ordered CoGe0.25Si0.75 (R3), +1.5% uniaxial strain along [0001], other dimensions held | DFT-LDA | strain energy per atom: 2.852 meV per atom | uniaxial stress σ (positive in tension): 5.689 GPa
ordered In0.5Ga0.5As (P3m1), +1.5% biaxial strain in the (11-20) plane | DFT (r2SCAN) | strain energy per atom: 4.259 meV per atom | mean in-plane stress (negative in compression): 1.833 GPa
zinc-blende indium antimonide (F-43m), +3% biaxial strain in the (001) plane | DFT (r2SCAN) | strain energy per atom: 11.16 meV per atom | mean in-plane stress (negative in compression): 1.656 GPa
Sr2AlTaO6 (P4/mmm), -1% uniaxial strain along [100] | DFT (PBEsol) | strain energy per atom: 1.421 meV per atom | uniaxial stress σ (positive in tension): -3.561 GPa
Fe2BiAsO6 (R3), +3% biaxial strain in the (0001) plane | DFT (PBEsol) (remark: doubtful) | strain energy per atom: 16.70 meV per atom
Au7Zn (P2/m), -0.75% uniaxial strain along [010] | MACE-MPA-0 (machine-learned potential) | strain energy per atom: 0.119 meV per atom | uniaxial stress σ (positive in tension): -0.289 GPa
La3ScO6 (R-3), -0.5% biaxial strain in the (11-20) plane | PET-OMAD-S (machine-learned potential) | strain energy per atom: 0.322 meV per atom | mean in-plane stress (negative in compression): -0.669 GPa
HfPtS4 (P2/m), -1% biaxial strain in the (100) plane | PET-MAD-S 1.6+D3(BJ) (machine-learned potential) | strain energy per atom: 1.694 meV per atom | mean in-plane stress (negative in compression): -1.334 GPa
ordered Sc0.5Ga0.5N (R-3m), +1% biaxial strain in the (10-10) plane | DFT (PBEsol) | strain energy per atom: 2.700 meV per atom | mean in-plane stress (negative in compression): 4.328 GPa
Ba2RuTaO6 (P4/mmm), +2.4% biaxial strain in the (001) plane | SevenNet-0 (machine-learned potential) | strain energy per atom: 13.34 meV per atom | mean in-plane stress (negative in compression): 6.259 GPa
Nb2Ru4CuAl3 (Amm2), -0.8% biaxial strain in the (010) plane | PET-MAD-S 1.6 (machine-learned potential) | strain energy per atom: 1.754 meV per atom | mean in-plane stress (negative in compression): -2.525 GPa
MnSbO3 (R3m), -1% biaxial strain in the (0001) plane | MACE-MPA-0 (machine-learned potential) | strain energy per atom: 1.694 meV per atom | mean in-plane stress (negative in compression): -2.102 GPa
anti-CdCl2-type cesium oxide, -2.4% biaxial strain in the (0001) plane | DFT (PBE) | strain energy per atom: 3.653 meV per atom | mean in-plane stress (negative in compression): -0.676 GPa
IrAl5 (R-3c), +1.6% biaxial strain in the (0001) plane | PET-OMat-S (machine-learned potential) | strain energy per atom: 4.262 meV per atom | mean in-plane stress (negative in compression): 2.580 GPa
SiO2 (C2221), +3% uniaxial strain along [001], other dimensions held | DFT (r2SCAN) | strain energy per atom: 2.286 meV per atom | uniaxial stress σ (positive in tension): 1.900 GPa
aurivilliusite (Hg2OI), -0.8% uniaxial strain along [100] | PBE+D3(BJ) | strain energy per atom: 0.327 meV per atom | uniaxial stress σ (positive in tension): -0.497 GPa